Calculated properties

As2ClInSe4 [C2/m, monoclinic] / GGA-PBEsol / density: 5.304 g/cm³ / ⟨dNN⟩: 2.623 Å / length of lattice vector a: 13.01 Å / b-axis length: 3.805 Å / unit-cell edge length c: 9.229 Å / β (conventional cell): 122.4 degrees
double perovskite Ba2O6SbY / MACE-MPA-0 (machine-learned potential) / V/N: 15.5 A^3/atom
MnRhZn6 [Fm-3m] / GGA-PBEsol / density of states N(E) averaged over approximately EF ± 0.2 eV: 0.487 states/eV per atom / spin polarization P close to the Fermi level: -4.83 % / maximum site-projected spin moment: 2.532 μB
CTe2 [Pnma] / r2SCAN+D3(BJ) / electron effective mass: 0.83 m0
Cu2AuIn [P4/mmm] / r²SCAN / V/N: 15.4 A^3/atom
Sn2PtS6 [P-3m1] / r2SCAN+rVV10 / directionally averaged hole effective mass (harmonic mean): 2.349 m0
Ni2PdIn2 [P3m1] / r²SCAN (remark: doubtful: it includes the strain energy of another functional's geometry) / heat of formation: -0.21 eV/atom
CN2OSe2 [P2_12_12_1, orthorhombic] / N12-SX / onset energy of strong light absorption (abs. coeff. 10/μm): 2.415 eV / reflectance at 589 nm: 21.40 % / refractive index at 589 nm: 2.722 / 589 nm extinction coefficient: 0.011 / refractive index at 193 nm: 1.728 / 193 nm extinction coefficient: 1.131
B5CSi4Ti10 [Pm, monoclinic] / HSE / theoretical band gap: 0.00 eV
C8H4N2 [P2_1/c, monoclinic], at 1.5 GPa / GW (G0W0 from r2SCAN) / theoretical direct gap Eg,dir: 5.429 eV
Ga4In2SeTe5 [Cm, monoclinic], -3% biaxial strain in the (010) plane / HSE06+D3 / length of lattice vector a: 17.33 Å / b-axis length: 4.154 Å / unit-cell edge length c: 10.35 Å / density: 5.633 g/cm³ / ⟨dNN⟩: 2.588 Å / min. Se–1NN distance: 2.435 Å
C2H4Sb4 [P21/c], -2% biaxial strain in the (010) plane / r2SCAN+D3(BJ) / V/N: 17.4 A^3/atom